First-principles data

PtSSe (Se-Pt-S from the bottom) on SnS$_{2}$ bilayer midway between AbC AbC and AbC BcA stacking, sites lettered from the bottom, anions in capitals, strained to a common lattice | optB86b-vdW (remark: not checked against measurements; sensitive to the choice of valence shells) | energy relative to AbC AbC stacking 18.53 meV per unit cell | interlayer spacing between the facing atomic planes 3.086 Å
a bilayer of ZrSSe (S-Zr-Se from the bottom) midway between AbC AbC and AbC BcA stacking, sites lettered from the bottom, anions in capitals | HSE06-D3(BJ) on r2SCAN+rVV10 geometries (remark: not checked against measurements; sensitive to the layer spacing, which this method didn't relax) | energy relative to AbC AbC stacking 40.42 meV per unit cell
HfSe$_{2}$ monolayer capped by ZrSSe (S-Zr-Se from the bottom), with the cap layer shifted 7/12 of the long in-plane cell diagonal from AbC CaB stacking, sites lettered from the bottom, anions in capitals, strained to a common lattice, AbC AbC is at 1/3 | r2SCAN+rVV10 (remark: not checked against measurements) | energy relative to AbC AbC stacking 26.39 meV per unit cell | interlayer spacing between the facing atomic planes 3.221 Å | electrostatic potential step (vacuum above minus below) -110.1 mV
SnSSe (Se-Sn-S from the bottom) on SnSe$_{2}$ bilayer midway between AbC AbC and AbC BcA stacking, sites lettered from the bottom, anions in capitals, strained to a common lattice | optB86b-vdW (remark: not checked against measurements; sensitive to the choice of valence shells) | energy relative to AbC AbC stacking 30.92 meV per unit cell | interlayer spacing between the facing atomic planes 3.176 Å
PtSSe (Se-Pt-S from the top) on HfS$_{2}$ in the AbC BcA stacking, sites lettered from the bottom, anions in capitals, strained to a common lattice | rev-vdW-DF2 (remark: not checked against measurements; sensitive to the choice of valence shells) | energy relative to AbC AbC stacking 29.25 meV per unit cell | interlayer spacing between the facing atomic planes 3.004 Å
ZrSSe (S-Zr-Se from the bottom) on PtSe$_{2}$ bilayer midway between AbC AbC and AbC BcA stacking, sites lettered from the bottom, anions in capitals, strained to a common lattice | rev-vdW-DF2 (remark: not checked against measurements; sensitive to the choice of valence shells) | energy relative to AbC AbC stacking 31.07 meV per unit cell | interlayer spacing between the facing atomic planes 3.066 Å
HfSSe (S-Hf-Se from the top) on SnS$_{2}$ in the AbC BcA stacking, sites lettered from the bottom, anions in capitals, strained to a common lattice | r2SCAN+rVV10 (remark: not checked against measurements) | energy relative to AbC AbC stacking 10.99 meV per unit cell | interlayer spacing between the facing atomic planes 3.168 Å | electrostatic potential step (vacuum above minus below) 104.8 mV | interlayer shear mode of rigid layers 14.0 cm-1 | interlayer breathing mode of rigid layers 30.5 cm-1 | electron transfer from the lower layer to the upper -2.11 ×10¹² cm⁻²